Calculated properties

| Formula | Space group | Method | Result | measured |
|---|---|---|---|---|
| rhombohedral Mg₃VO₄ | R3̄m, #166 | DFT (r2SCAN) | mean linear thermal expansion coefficient at room temperature within the full quasi-harmonic approximation (r2SCAN) 9.7 ×10⁻⁶ K⁻¹; fraction of the positive contribution to thermal expansion canceled by modes with negative Grüneisen parameters at room temperature (r2SCAN) 0.0 % | - |
| β-Mg₃As₂ | - | r2SCAN, fully quasi-harmonic | mean linear thermal expansion coefficient at room temperature within the full quasi-harmonic approximation (r2SCAN) 19.6 ×10⁻⁶ K⁻¹ | - |
| cubic Cs₂GeF₆ | Fm3̄m, #225 | r2SCAN+rVV10, fully quasi-harmonic | mean linear thermal expansion coefficient at room temperature within the full quasi-harmonic approximation (r2SCAN) 69.2 ×10⁻⁶ K⁻¹ | - |
| LiNb4S8 | R3m | r2SCAN, fully quasi-harmonic | mean linear thermal expansion coefficient at room temperature within the full quasi-harmonic approximation (r2SCAN) 17.6 ×10⁻⁶ K⁻¹ | - |
| HfP2 | Pnma | r2SCAN+rVV10 | mean linear thermal expansion coefficient at room temperature within the full quasi-harmonic approximation (r2SCAN) 8.1 ×10⁻⁶ K⁻¹; fraction of the positive contribution to thermal expansion canceled by modes with negative Grüneisen parameters at room temperature (r2SCAN) 0.0 % | - |
| ceria (CeO₂) | - | DFT (r2SCAN) | mean linear thermal expansion coefficient at room temperature within the full quasi-harmonic approximation (r2SCAN) 11.4 ×10⁻⁶ K⁻¹; fraction of the positive thermal expansion cancelled by negative-Grüneisen phonons at room temperature (r2SCAN) 0.0 % | linear thermal expansion coefficient = 10.7 10⁻⁶/K (fcc, mean) |
| hexagonal LiBa₃Rh | P6₃/mmc, #194 | r2SCAN+rVV10, fully quasi-harmonic | mean linear thermal expansion coefficient at room temperature within the full quasi-harmonic approximation (r2SCAN) 28.8 ×10⁻⁶ K⁻¹ | - |
| NaOH | Pbcm | r2SCAN+rVV10, fully quasi-harmonic | mean linear thermal expansion coefficient at room temperature within the full quasi-harmonic approximation (r2SCAN) 50.2 ×10⁻⁶ K⁻¹ | - |
| BeSiO3 | Aem2 | r2SCAN, fully quasi-harmonic | mean linear thermal expansion coefficient at room temperature within the full quasi-harmonic approximation (r2SCAN) 3.3 ×10⁻⁶ K⁻¹ | - |
| wolframite-type InTaO₄ | - | DFT (r2SCAN) | mean linear thermal expansion coefficient at room temperature within the full quasi-harmonic approximation (r2SCAN) 4.1 ×10⁻⁶ K⁻¹; fraction of the positive contribution to thermal expansion canceled by modes with negative Grüneisen parameters at room temperature (r2SCAN) 3 % | - |
| rhombohedral CaZrN₂ | R3̄m, #166 | DFT (r2SCAN) | mean linear thermal expansion coefficient at room temperature within the full quasi-harmonic approximation (r2SCAN) 10.1 ×10⁻⁶ K⁻¹; fraction of the positive thermal expansion cancelled by negative-Grüneisen phonons at room temperature (r2SCAN) 0.0 % | - |